First-principles data

When SrZrCu$_4$Si$_4$ (P4mm, tetragonal) (in the unit cell of SrZrPd$_4$Si$_4$) is calculated with LDA, the N(E) within ~0.2 eV of E$_F$ is 0.291 states/eV per atom.

We ran SCAN on Mg2BiNbN4 (I-4m2) and found that its density of states at the Fermi energy is 0.130 states/eV per atom.